Within HISS, an As vacancy with added Cl near the Al2O3/As-terminated In0.5Ga0.5As(001) interface (1.1 Å deep in In0.5Ga0.5As, interface 1, top As-terminated In0.5Ga0.5As(001)/Al2O3 interface) (remark: one site in one model; shallow levels aren't counted) is found to have a stable charge state q for EF anywhere in the In0.5Ga0.5As band gap of 2 e.